r2SCAN with HSE06 band edges run on AlZn2CuSe4 (I-42m), Cu_{Zn} finished: N_unpaired (q = 0) = 1, N_unpaired (q = -1) = 0.00
r2SCAN run on Au3Sr2Si(111) surface (Pmm2), top layer AuSi, then 2 Sr finished: workfunction = 2.6 eV
r2SCAN with HSE06 band edges run on Bi4NbO8Br (Pbcn), O vacancy, site 8d at 0.09 0.43 0.81, in the growth that favours it most (remark: further charges may be stable; By its imaginary polar vibration the perfect crystal would distort at 0 K, and these numbers are for the undistorted form) finished: defect formation enthalpy with the Fermi energy at midgap = -1.13 eV
HSE06 run on SnMgF4(001) surface (P-1), top layer Sn, then 2 F, from the bulk band edges finished: EA = 1.8 eV
r2SCAN with HSE06 band edges run on orthorhombic Ba2SiO4 (Pnma), interstitial O, in the growth that favours it most (remark: further charges may be stable) finished: formation energy at the VBM for charge state +1 = 1.18 eV, formation energy at the VBM for charge state 0 = 2.30 eV, formation energy at the VBM for charge state -1 = 5.28 eV, formation energy at the VBM for charge state -2 = 8.21 eV
r2SCAN with HSE06 band edges run on hexagonal ZnS, S_{Zn} finished: N_unpaired (q = +2) = 0.00, N_unpaired (q = +1) = 1, N_unpaired (q = 0) = 0.00, N_unpaired (q = -1) = 1, N_unpaired (q = -2) = 0.00
r2SCAN run on Zr4GeSi (P4/mcc), (001) surface, ending in GeSi over 4 Zr and, on the other side, ending in 4 Zr over GeSi finished: mean surface energy γ = 2.12 J m-2, average tensile surface stress (τ_11 + τ_22)/2 = 1.5 N/m
r2SCAN run on CoGe2(201) surface (Cmce), top layer Ge, then Co2Ge2 finished: workfunction = 4.8 eV
HSE06 run on Li2W2O7 (P-1), N on O's site, site 2i at 0.05 0.11 0.63 finished: (3+/2+) triple donor level above the valence band = 0.62 eV, (3+/2+) triple donor level below the conduction band = 4.50 eV, (2+/+) double donor level above the valence band = 1.34 eV, (2+/+) double donor level below the conduction band = 3.77 eV, (+/0) donor level above the valence band = 1.74 eV, (+/0) donor level below the conduction band = 3.37 eV
r2SCAN run on brannerite-type V2MgO6(001) surface, top layer O, then V, from the bulk band edges finished: EA = 4.4 eV
r2SCAN+rVV10 run on GeTe (Pnma) finished: energy of exfoliation = 24.5 meV/Å², energy per atom required to isolate a layer from the bulk = 117 meV/atom, single-layer ionisation potential = 4.26 eV
r2SCAN with HSE06 band edges run on cubic SnBaO3 (Pm-3m), Mn_{Sn} (remark: further charges may be stable) finished: N_unpaired (q = 0) = 3